Computed values

YZr2N3 in P-3m1 by r2SCAN+D3(BJ)-ATM -> formation energy -2.0 eV/atom
Ti2TaIn in P4/mmm by PET-OMat-S (machine-learned potential) -> lowest optical phonon at the zone centre (negative if imaginary) 113.2 cm⁻¹